Relaxed structures from a DFT study of a neutral S atom on P's site in H-covered GaP(001)-2×2

They can include metastable forms and reference structures, such as a clean host or a free molecule. Learned potentials proposed many of the starting structures, and made any amorphous part.

A slab (Ga56H16P63S, net moment 1 μB), relaxed in r2SCAN+rVV10 with the first 28 atoms held:
136
Lattice="10.8736 0 0 0 10.8736 0 0 0 32.5" pbc="T T F"
H 0.59 0.59 6
H 6.027 0.59 6
H 2.128 2.128 6
H 7.565 2.128 6
H 4.846 4.846 6
H 10.283 4.846 6
H 0.59 6.027 6
H 6.027 6.027 6
H 2.128 7.565 6
H 7.565 7.565 6
H 4.846 10.283 6
H 10.283 10.283 6
P 1.359 1.359 6.929
P 6.796 1.359 6.929
P 4.078 4.078 6.929
P 9.514 4.078 6.929
P 1.359 6.796 6.929
P 6.796 6.796 6.929
P 4.078 9.514 6.929
P 9.514 9.514 6.929
Ga 2.718 0 8.288
Ga 8.155 0 8.288
Ga 0 2.718 8.288
Ga 5.437 2.718 8.288
Ga 2.718 5.437 8.288
Ga 8.155 5.437 8.288
Ga 0 8.155 8.288
Ga 5.437 8.155 8.288
P 4.071 1.391 9.647
P 9.505 1.394 9.645
P 1.39 4.072 9.646
P 6.831 4.068 9.646
P 4.069 6.83 9.645
P 9.508 6.828 9.647
P 1.394 9.505 9.646
P 6.827 9.509 9.646
Ga 0.027 0.028 10.975
Ga 5.464 0.028 10.987
Ga 2.774 2.776 11.028
Ga 8.213 2.775 11.039
Ga 0.027 5.465 10.987
Ga 5.465 5.464 10.975
Ga 2.777 8.211 11.036
Ga 8.212 8.214 11.028
P 1.391 1.394 12.341
P 6.83 6.83 12.34
P 6.83 1.393 12.358
P 4.128 4.128 12.375
P 9.564 4.128 12.392
P 1.394 6.831 12.356
P 4.126 9.564 12.39
P 9.563 9.567 12.376
Ga 8.195 0.042 13.727
Ga 2.744 0.052 13.722
Ga 0.052 2.747 13.727
Ga 5.475 2.757 13.724
Ga 2.757 5.476 13.723
Ga 8.185 5.492 13.724
Ga 0.042 8.198 13.722
Ga 5.491 8.185 13.723
P 4.103 1.408 15.083
P 9.562 1.394 15.089
P 1.413 4.107 15.087
P 6.826 4.129 15.08
P 4.124 6.831 15.082
P 9.547 6.852 15.083
P 6.848 9.542 15.087
P 1.386 9.57 15.085
Ga 5.475 0.035 16.409
Ga 8.193 2.767 16.415
Ga 0.042 5.477 16.409
Ga 2.757 8.203 16.407
Ga 0.036 0.042 16.481
Ga 2.755 2.756 16.474
Ga 5.474 5.477 16.463
Ga 8.204 8.205 16.473
P 6.829 1.402 17.752
P 4.124 4.113 17.843
P 9.554 4.126 17.757
P 6.843 6.831 17.838
P 1.397 6.851 17.759
P 4.104 9.558 17.764
P 1.393 1.406 17.856
P 9.549 9.562 17.861
Ga 2.686 5.457 19.109
Ga 5.501 8.266 19.109
Ga 2.786 0.021 19.173
Ga 8.152 0.087 19.167
Ga 5.504 2.717 19.164
Ga 10.87 2.801 19.168
Ga 8.237 5.453 19.164
Ga 0.062 8.167 19.173
P 4.159 1.359 20.535
P 9.479 1.476 20.532
P 6.88 4.075 20.501
P 1.33 4.192 20.524
P 9.597 6.796 20.536
S 4.061 6.894 20.49
P 1.436 9.518 20.521
P 6.763 9.625 20.524
Ga 0.024 0.056 21.727
Ga 2.732 2.776 21.726
Ga 5.5 5.454 21.74
Ga 8.18 8.223 21.726
Ga 5.462 0.048 22.048
Ga 8.168 2.786 22.04
Ga 0.032 5.493 22.048
Ga 2.671 8.282 22.107
P 1.375 1.423 23.015
P 4.074 4.162 23.001
P 6.793 6.881 23
P 9.532 9.579 23.017
P 6.808 1.428 23.472
P 9.526 4.147 23.472
P 1.365 6.866 23.497
P 4.088 9.588 23.496
Ga 8.384 0.001 24.594
Ga 2.662 0.299 24.616
Ga 0.08 2.57 24.594
Ga 5.228 2.865 24.585
Ga 2.949 5.446 24.608
Ga 8.089 5.726 24.585
Ga 5.508 8.004 24.607
Ga 10.654 8.291 24.618
P 2.001 3.526 25.705
P 6.176 4.778 25.698
P 7.427 8.953 25.705
P 0.733 10.221 25.714
P 10.038 0.916 26.016
P 3.573 1.973 26.021
P 4.612 6.342 26.027
P 8.979 7.381 26.022
H 1.659 3.875 27.032
H 6.522 4.433 27.025
H 7.077 9.295 27.032
H 1.064 9.891 27.049

A slab (Ga56H16P63S), relaxed in r2SCAN+rVV10 with the first 28 atoms held:
136
Lattice="10.8736 0 0 0 10.8736 0 0 0 32.5" pbc="T T F"
H 0.59 0.59 6
H 6.027 0.59 6
H 2.128 2.128 6
H 7.565 2.128 6
H 4.846 4.846 6
H 10.283 4.846 6
H 0.59 6.027 6
H 6.027 6.027 6
H 2.128 7.565 6
H 7.565 7.565 6
H 4.846 10.283 6
H 10.283 10.283 6
P 1.359 1.359 6.929
P 6.796 1.359 6.929
P 4.078 4.078 6.929
P 9.514 4.078 6.929
P 1.359 6.796 6.929
P 6.796 6.796 6.929
P 4.078 9.514 6.929
P 9.514 9.514 6.929
Ga 2.718 0 8.288
Ga 8.155 0 8.288
Ga 0 2.718 8.288
Ga 5.437 2.718 8.288
Ga 2.718 5.437 8.288
Ga 8.155 5.437 8.288
Ga 0 8.155 8.288
Ga 5.437 8.155 8.288
P 4.072 1.39 9.646
P 9.505 1.394 9.647
P 1.39 4.072 9.646
P 6.832 4.067 9.646
P 4.067 6.832 9.646
P 9.507 6.828 9.646
P 1.394 9.505 9.647
P 6.827 9.507 9.646
Ga 0.027 0.027 10.975
Ga 5.464 0.026 10.985
Ga 2.774 2.774 11.024
Ga 8.215 2.777 11.039
Ga 0.026 5.464 10.985
Ga 5.466 5.465 10.97
Ga 2.776 8.215 11.038
Ga 8.212 8.212 11.028
P 1.394 1.394 12.34
P 6.828 6.828 12.34
P 6.831 1.391 12.357
P 4.128 4.128 12.369
P 9.565 4.129 12.396
P 1.391 6.832 12.357
P 4.129 9.566 12.396
P 9.564 9.565 12.375
Ga 8.196 0.04 13.727
Ga 2.741 0.056 13.723
Ga 0.055 2.741 13.723
Ga 5.477 2.758 13.715
Ga 2.759 5.478 13.714
Ga 8.18 5.495 13.723
Ga 0.039 8.196 13.727
Ga 5.494 8.18 13.722
P 4.114 1.414 15.084
P 9.568 1.389 15.086
P 1.414 4.114 15.083
P 6.827 4.117 15.082
P 4.117 6.828 15.083
P 9.536 6.852 15.086
P 6.852 9.536 15.084
P 1.388 9.568 15.084
Ga 5.479 0.03 16.405
Ga 2.713 2.714 16.426
Ga 8.204 2.758 16.412
Ga 0.031 5.477 16.405
Ga 5.523 5.523 16.418
Ga 2.757 8.206 16.412
Ga 0.039 0.038 16.473
Ga 8.196 8.198 16.48
P 6.843 1.39 17.741
P 1.39 6.843 17.741
S 4.119 4.12 17.837
P 9.555 4.118 17.756
P 4.118 9.555 17.756
P 1.401 1.401 17.861
P 6.832 6.832 17.86
P 9.556 9.556 17.857
Ga 2.797 0.001 19.17
Ga 8.159 0.081 19.163
Ga 5.569 2.655 19.198
Ga 10.869 2.791 19.169
Ga 8.237 5.442 19.169
Ga 2.661 5.579 19.2
Ga 0.074 8.152 19.162
Ga 5.437 8.232 19.169
P 4.172 1.339 20.532
P 9.491 1.458 20.53
P 6.891 4.062 20.515
P 1.342 4.17 20.516
P 9.615 6.776 20.529
P 4.061 6.895 20.531
P 1.455 9.493 20.515
P 6.779 9.613 20.515
Ga 0.044 0.035 21.716
Ga 2.754 2.763 21.726
Ga 5.478 5.469 21.724
Ga 8.188 8.197 21.717
Ga 5.487 0.026 22.041
Ga 8.185 2.766 22.04
Ga 0.047 5.466 22.04
Ga 2.745 8.206 22.041
P 1.398 1.398 23.012
P 4.117 4.116 23.017
P 6.834 6.834 23.012
P 9.553 9.553 23.007
P 6.833 1.399 23.47
P 9.552 4.116 23.48
P 1.399 6.833 23.47
P 4.116 9.553 23.48
Ga 2.691 0.259 24.596
Ga 0.106 2.537 24.596
Ga 5.258 2.822 24.6
Ga 2.974 5.409 24.6
Ga 8.125 5.694 24.596
Ga 5.54 7.971 24.596
Ga 10.693 8.26 24.591
Ga 8.412 10.845 24.591
P 2.031 3.48 25.711
P 6.201 4.75 25.713
P 7.467 8.919 25.706
P 0.764 10.185 25.706
P 10.07 0.877 26.017
P 3.598 1.916 26.024
P 4.634 6.314 26.023
P 9.035 7.354 26.016
H 1.693 3.818 27.042
H 6.541 4.412 27.044
H 7.131 9.259 27.037
H 1.1 9.846 27.038

A slab (Ga56H16P63S), relaxed in r2SCAN+rVV10 with the first 28 atoms held:
136
Lattice="10.8736 0 0 0 10.8736 0 0 0 32.5" pbc="T T F"
H 0.59 0.59 6
H 6.027 0.59 6
H 2.128 2.128 6
H 7.565 2.128 6
H 4.846 4.846 6
H 10.283 4.846 6
H 0.59 6.027 6
H 6.027 6.027 6
H 2.128 7.565 6
H 7.565 7.565 6
H 4.846 10.283 6
H 10.283 10.283 6
P 1.359 1.359 6.929
P 6.796 1.359 6.929
P 4.078 4.078 6.929
P 9.514 4.078 6.929
P 1.359 6.796 6.929
P 6.796 6.796 6.929
P 4.078 9.514 6.929
P 9.514 9.514 6.929
Ga 2.718 0 8.288
Ga 8.155 0 8.288
Ga 0 2.718 8.288
Ga 5.437 2.718 8.288
Ga 2.718 5.437 8.288
Ga 8.155 5.437 8.288
Ga 0 8.155 8.288
Ga 5.437 8.155 8.288
P 4.07 1.392 9.646
P 9.506 1.393 9.646
P 1.391 4.071 9.646
P 6.83 4.069 9.646
P 4.068 6.83 9.646
P 9.508 6.827 9.646
P 1.394 9.505 9.646
P 6.828 9.507 9.646
Ga 0.029 0.027 10.976
Ga 5.463 0.026 10.981
Ga 2.774 2.776 11.029
Ga 8.214 2.777 11.034
Ga 0.028 5.465 10.986
Ga 5.465 5.465 10.976
Ga 2.775 8.212 11.038
Ga 8.212 8.212 11.029
P 1.393 1.393 12.342
P 6.829 6.829 12.342
P 6.83 1.393 12.351
P 4.128 4.129 12.372
P 9.564 4.127 12.389
P 1.393 6.83 12.357
P 4.129 9.566 12.388
P 9.566 9.564 12.372
Ga 2.751 0.05 13.723
Ga 8.196 0.041 13.714
Ga 0.049 2.75 13.723
Ga 5.477 2.759 13.714
Ga 2.761 5.476 13.724
Ga 8.188 5.487 13.723
Ga 0.039 8.197 13.724
Ga 5.486 8.187 13.723
P 4.107 1.422 15.081
P 9.562 1.383 15.081
P 1.412 4.104 15.076
P 6.819 4.125 15.079
P 4.128 6.83 15.079
P 9.541 6.848 15.079
P 6.859 9.544 15.078
P 1.393 9.565 15.076
Ga 8.254 2.819 16.373
Ga 0.042 5.476 16.4
Ga 2.759 8.199 16.406
Ga 5.421 10.855 16.366
Ga 0.048 0.038 16.465
Ga 2.754 2.764 16.471
Ga 5.476 5.482 16.465
Ga 8.198 8.193 16.471
S 6.838 1.398 17.741
P 1.4 6.836 17.734
P 1.4 1.4 17.837
P 4.121 4.119 17.826
P 9.564 4.127 17.754
P 6.837 6.837 17.837
P 4.113 9.55 17.754
P 9.556 9.558 17.827
Ga 2.789 0.005 19.152
Ga 8.211 0.034 19.202
Ga 0.013 2.797 19.151
Ga 5.465 2.767 19.2
Ga 2.726 5.518 19.15
Ga 8.24 5.455 19.152
Ga 0.076 8.157 19.151
Ga 5.436 8.22 19.151
P 4.18 1.33 20.504
P 9.496 1.472 20.505
P 6.908 4.059 20.488
P 1.35 4.177 20.49
P 9.615 6.785 20.506
P 4.06 6.89 20.506
P 1.453 9.497 20.49
P 6.768 9.615 20.489
Ga 0.042 0.031 21.694
Ga 2.76 2.77 21.695
Ga 5.48 5.466 21.694
Ga 8.196 8.208 21.695
Ga 5.488 0.032 22.026
Ga 8.187 2.771 22.026
Ga 0.052 5.469 22.011
Ga 2.75 8.206 22.011
P 1.401 1.4 22.966
P 4.123 4.117 22.977
P 6.838 6.838 22.966
P 9.554 9.559 22.977
P 6.838 1.401 23.449
P 9.558 4.121 23.442
P 1.401 6.838 23.44
P 4.118 9.554 23.442
Ga 2.69 0.263 24.557
Ga 0.112 2.538 24.557
Ga 5.257 2.83 24.566
Ga 2.981 5.41 24.559
Ga 8.129 5.703 24.556
Ga 5.546 7.973 24.556
Ga 10.695 8.266 24.559
Ga 8.418 10.846 24.566
P 2.035 3.484 25.665
P 6.206 4.757 25.666
P 7.47 8.918 25.666
P 0.768 10.191 25.666
P 10.076 0.886 25.982
P 3.601 1.915 25.982
P 4.635 6.321 25.98
P 9.041 7.354 25.981
H 1.695 3.824 26.995
H 6.548 4.419 26.996
H 7.129 9.256 26.996
H 1.108 9.849 26.995

A slab (Ga56H16P63S, net moment 1 μB), relaxed in r2SCAN+rVV10 with the first 28 atoms held:
136
Lattice="10.8736 0 0 0 10.8736 0 0 0 32.5" pbc="T T F"
H 0.59 0.59 6
H 6.027 0.59 6
H 2.128 2.128 6
H 7.565 2.128 6
H 4.846 4.846 6
H 10.283 4.846 6
H 0.59 6.027 6
H 6.027 6.027 6
H 2.128 7.565 6
H 7.565 7.565 6
H 4.846 10.283 6
H 10.283 10.283 6
P 1.359 1.359 6.929
P 6.796 1.359 6.929
P 4.078 4.078 6.929
P 9.514 4.078 6.929
P 1.359 6.796 6.929
P 6.796 6.796 6.929
P 4.078 9.514 6.929
P 9.514 9.514 6.929
Ga 2.718 0 8.288
Ga 8.155 0 8.288
Ga 0 2.718 8.288
Ga 5.437 2.718 8.288
Ga 2.718 5.437 8.288
Ga 8.155 5.437 8.288
Ga 0 8.155 8.288
Ga 5.437 8.155 8.288
P 4.072 1.392 9.647
P 9.504 1.395 9.645
P 1.392 4.072 9.646
P 6.829 4.069 9.645
P 4.065 6.834 9.647
P 9.507 6.827 9.647
P 1.393 9.506 9.647
P 6.827 9.507 9.646
Ga 0.025 0.03 10.976
Ga 5.46 0.028 10.984
Ga 2.778 2.774 11.027
Ga 8.212 2.777 11.032
Ga 0.027 5.469 10.985
Ga 5.461 5.467 10.967
Ga 2.774 8.214 11.042
Ga 8.215 8.21 11.026
P 1.392 1.397 12.338
P 6.818 6.832 12.34
P 6.835 1.393 12.356
P 4.127 4.139 12.375
P 9.564 4.123 12.391
P 1.388 6.833 12.36
P 4.124 9.571 12.394
P 9.562 9.565 12.372
Ga 8.196 0.037 13.722
Ga 2.743 0.06 13.723
Ga 0.057 2.747 13.722
Ga 5.423 2.704 13.676
Ga 2.752 5.484 13.725
Ga 8.237 5.546 13.677
Ga 0.036 8.199 13.723
Ga 5.484 8.191 13.724
P 4.095 1.42 15.091
P 9.56 1.395 15.072
P 1.408 4.11 15.082
S 6.822 4.133 15.075
P 4.119 6.837 15.078
P 9.536 6.862 15.091
P 6.845 9.547 15.082
P 1.382 9.573 15.08
Ga 5.466 0.04 16.405
Ga 8.236 2.721 16.445
Ga 0.038 5.486 16.405
Ga 2.751 8.208 16.408
Ga 0.032 0.047 16.474
Ga 2.749 2.769 16.484
Ga 5.416 5.54 16.526
Ga 8.191 8.211 16.484
P 6.814 1.415 17.742
P 9.54 4.141 17.746
P 1.391 6.849 17.744
P 4.107 9.565 17.75
P 1.386 1.411 17.846
P 4.109 4.124 17.855
P 6.832 6.85 17.852
P 9.546 9.57 17.85
Ga 2.787 0.021 19.158
Ga 8.154 0.098 19.156
Ga 5.501 2.731 19.169
Ga 10.859 2.8 19.156
Ga 2.715 5.534 19.159
Ga 8.222 5.458 19.169
Ga 0.063 8.167 19.158
Ga 5.425 8.24 19.161
P 4.162 1.356 20.525
P 9.483 1.474 20.521
P 6.88 4.076 20.514
P 1.327 4.189 20.504
P 9.6 6.795 20.525
P 4.048 6.908 20.522
P 1.443 9.513 20.506
P 6.767 9.63 20.506
Ga 0.032 0.051 21.711
Ga 2.738 2.78 21.71
Ga 5.467 5.489 21.717
Ga 8.177 8.218 21.711
Ga 5.476 0.046 22.032
Ga 8.175 2.782 22.036
Ga 0.036 5.48 22.032
Ga 2.737 8.22 22.031
P 1.385 1.416 23.002
P 4.103 4.133 23.003
P 6.824 6.853 23.003
P 9.541 9.571 23.003
P 6.822 1.416 23.468
P 9.541 4.135 23.468
P 1.385 6.853 23.463
P 4.104 9.572 23.464
Ga 2.678 0.276 24.585
Ga 0.093 2.555 24.586
Ga 5.244 2.843 24.589
Ga 2.963 5.428 24.585
Ga 8.113 5.713 24.588
Ga 5.529 7.994 24.585
Ga 10.681 8.279 24.585
Ga 8.401 10.864 24.586
P 2.018 3.501 25.7
P 6.185 4.772 25.704
P 7.455 8.938 25.701
P 0.752 10.204 25.702
P 10.059 0.898 26.011
P 3.585 1.933 26.01
P 4.618 6.339 26.01
P 9.023 7.371 26.01
H 1.681 3.838 27.032
H 6.52 4.436 27.036
H 7.118 9.275 27.032
H 1.088 9.868 27.033

A slab (Ga56H16P63S, net moment 1 μB), relaxed in r2SCAN+rVV10 with the first 28 atoms held:
136
Lattice="10.8736 0 0 0 10.8736 0 0 0 32.5" pbc="T T F"
H 0.59 0.59 6
H 6.027 0.59 6
H 2.128 2.128 6
H 7.565 2.128 6
H 4.846 4.846 6
H 10.283 4.846 6
H 0.59 6.027 6
H 6.027 6.027 6
H 2.128 7.565 6
H 7.565 7.565 6
H 4.846 10.283 6
H 10.283 10.283 6
P 1.359 1.359 6.929
P 6.796 1.359 6.929
P 4.078 4.078 6.929
P 9.514 4.078 6.929
P 1.359 6.796 6.929
P 6.796 6.796 6.929
P 4.078 9.514 6.929
P 9.514 9.514 6.929
Ga 2.718 0 8.288
Ga 8.155 0 8.288
Ga 0 2.718 8.288
Ga 5.437 2.718 8.288
Ga 2.718 5.437 8.288
Ga 8.155 5.437 8.288
Ga 0 8.155 8.288
Ga 5.437 8.155 8.288
P 4.072 1.391 9.647
P 9.506 1.393 9.647
P 1.392 4.072 9.647
P 6.834 4.065 9.646
P 4.069 6.829 9.645
P 9.507 6.827 9.646
P 1.395 9.504 9.645
P 6.827 9.507 9.647
Ga 0.03 0.025 10.975
Ga 5.469 0.027 10.985
Ga 2.773 2.779 11.027
Ga 8.214 2.774 11.043
Ga 0.029 5.46 10.984
Ga 5.467 5.461 10.967
Ga 2.777 8.212 11.032
Ga 8.21 8.215 11.026
P 1.397 1.392 12.338
P 6.832 6.818 12.34
P 6.833 1.387 12.36
P 4.139 4.127 12.375
P 9.571 4.124 12.394
P 1.393 6.835 12.356
P 4.123 9.564 12.391
P 9.565 9.562 12.372
Ga 8.2 0.036 13.724
Ga 2.748 0.058 13.723
Ga 0.06 2.742 13.723
Ga 5.483 2.751 13.725
Ga 2.705 5.425 13.676
Ga 8.192 5.484 13.725
Ga 0.036 8.195 13.723
Ga 5.545 8.236 13.677
P 4.11 1.408 15.084
P 9.574 1.382 15.082
P 1.42 4.095 15.089
P 6.838 4.118 15.077
S 4.134 6.822 15.076
P 9.547 6.845 15.084
P 6.861 9.536 15.09
P 1.396 9.56 15.07
Ga 5.487 0.036 16.405
Ga 8.208 2.752 16.409
Ga 0.041 5.464 16.405
Ga 2.72 8.238 16.445
Ga 0.049 0.03 16.475
Ga 2.768 2.751 16.484
Ga 5.543 5.412 16.527
Ga 8.21 8.193 16.485
P 6.849 1.39 17.745
P 9.565 4.107 17.75
P 1.415 6.814 17.742
P 4.141 9.54 17.746
P 1.411 1.386 17.846
P 4.125 4.108 17.856
P 6.85 6.832 17.852
P 9.571 9.546 17.851
Ga 8.174 0.069 19.158
Ga 5.528 2.709 19.16
Ga 0.015 2.781 19.159
Ga 8.246 5.43 19.161
Ga 2.738 5.506 19.17
Ga 0.093 8.148 19.157
Ga 5.451 8.217 19.17
Ga 2.807 10.865 19.157
P 4.192 1.324 20.52
P 9.511 1.446 20.522
P 6.906 4.05 20.508
P 1.359 4.159 20.51
P 9.632 6.764 20.521
P 4.073 6.883 20.529
P 1.472 9.485 20.507
P 6.797 9.597 20.51
Ga 0.06 0.023 21.712
Ga 2.772 2.747 21.711
Ga 5.498 5.458 21.718
Ga 8.21 8.185 21.712
Ga 5.501 0.016 22.033
Ga 8.2 2.757 22.032
Ga 0.067 5.455 22.033
Ga 2.762 8.195 22.037
P 1.416 1.384 23.002
P 4.133 4.103 23.004
P 6.854 6.823 23.004
P 9.572 9.54 23.003
P 6.853 1.385 23.464
P 9.572 4.104 23.465
P 1.417 6.821 23.469
P 4.135 9.54 23.469
Ga 2.708 0.245 24.587
Ga 0.124 2.525 24.585
Ga 5.275 2.81 24.585
Ga 2.996 5.396 24.59
Ga 8.146 5.681 24.585
Ga 5.561 7.96 24.589
Ga 10.712 8.249 24.587
Ga 8.432 10.833 24.585
P 2.049 3.47 25.702
P 6.223 4.734 25.701
P 7.487 8.907 25.701
P 0.782 10.174 25.702
P 10.089 0.868 26.011
P 3.617 1.902 26.009
P 4.656 6.3 26.014
P 9.054 7.339 26.009
H 1.712 3.804 27.034
H 6.561 4.396 27.032
H 7.153 9.243 27.034
H 1.119 9.838 27.033
